Calculated properties

At the r2SCANh level, Ag2ZnSiSe4 [I-4] shows a calculated band gap of 2.03 eV.
According to DFT (r2SCAN), BaAl2Ti2O8 [P-3] has a calculated band gap of 5.29 eV.